DFT results

formula; case; theory; remark; ⁷¹Ga quadrupole coupling constant (C_Q) [MHz]; electric field gradient asymmetry parameter
a-In–Ga–Zn–O with cation ratio In:Ga:Zn = 2:1:3; "Ga atom (bonded to 4 O; 3.00 Å from the defect) at interstitial H (charge -1; as a hydroxyl; nearest metals Zn at 2.3 Å, Zn at 2.4 Å, Ga at 2.7 Å, Zn at 2.9 Å and Ga at 3.0 Å)"; r²SCAN; "such values missed their lab check; a learned potential made the glass; it may ionize in a larger cell; metals trap two of the electrons, and in HSE06 such forms are almost never as stable as charge +1"; 13.4; 0.23